Ni at the Rh(111)/bcc Ta(110) coincidence interface, areal solute density 1/0.75 nm⁻², commensurate 6:5 surface cells, θ = 19.5°, ε(Ta) = -0.4%, -2.4% by r²SCAN (remark: not checked against measurements; an idealized interface, with no sites tried inside the Ta) -> segregation energy at the most stable site, relative to a substitutional site in bulk Rh (negative = favorable segregation) -0.09 eV
Rh (fcc) sigma-3 (111)[11̄0] symmetric tilt grain boundary containing Mg, one segregated atom for every 0.75 nm² of boundary by r²SCAN (remark: this method missed its lab check) -> segregation energy at the most stable site, relative to a substitutional site in bulk Rh (negative = favorable segregation) -0.10 eV